{"formula": "wurtzite ZnO", "case": "defect pair of a Cu-on-Zn substitution and the H interstitial, in the q = 0 charge state", "xc": "r2SCAN", "remark": "such values missed their lab check, which had only other elements", "initial-state shift in Zn 2p core-electron binding energy (ΔCEBE) from its perfect-crystal value, for a single atom 3.0 Å from the defect center [eV]": 0.27, "mean initial-state Zn 2p binding energy shift of 2 atoms at 3.1 Å from the defect centre, relative to the pristine crystal [eV]": 0.02, "mean initial-state Zn 2p binding energy shift of 2 atoms at 3.2 Å from the defect centre, relative to the pristine crystal [eV]": 0.25, "initial-state shift in Zn 2p core-electron binding energy (ΔCEBE) from its perfect-crystal value, for a single atom 3.3 Å from the defect center [eV]": -0.08, "mean initial-state Zn 2p binding energy shift of 2 atoms at 3.4 Å from the defect centre, relative to the pristine crystal [eV]": -0.13, "mean initial-state Zn 2p binding energy shift of 2 atoms at 3.5 Å from the defect centre, relative to the pristine crystal [eV]": 0.09}
{"formula": "indium gallium zinc oxide (InGaZnO4)", "sg": "P2/m", "case": "defect pair of an Al-on-Ga substitution and the H interstitial, row-ordered Ga/Zn, charge state +1", "xc": "r2SCAN", "remark": "such values missed their lab check, which had only other elements", "mean initial-state Zn 2p binding energy shift of 2 atoms at 2.7 Å from the defect centre, relative to the pristine crystal [eV]": 0.68, "initial-state shift in In 3d core-electron binding energy (ΔCEBE) from its perfect-crystal value, for a single atom 3.0 Å from the defect center [eV]": 0.48, "initial-state shift in Ga 2p core-electron binding energy (ΔCEBE) from its perfect-crystal value, for a single atom 3.3 Å from the defect center [eV]": 0.63, "mean initial-state Zn 2p binding energy shift of 2 atoms at 3.9 Å from the defect centre, relative to the pristine crystal [eV]": 0.44, "mean initial-state Zn 2p binding energy shift of 2 atoms at 4.2 Å from the defect centre, relative to the pristine crystal [eV]": 0.25}